* MgZnV2O6 (Amm2): HSE06 (remark: doubtful: it includes the strain energy of another functional's geometry) enthalpy of mixing ΔH_mix from the Cmcm end members MgVO3 and ZnVO3 -0.591 meV atom⁻¹